Simulation summary

1. gaseous SnFI2, name: fluorodiiodotin: ωB97M-V without VV10//ωB97X-D3(BJ) (remark: not checked against measurements) static isotropic electronic polarizability α$_{iso}$ 17.4 Å^3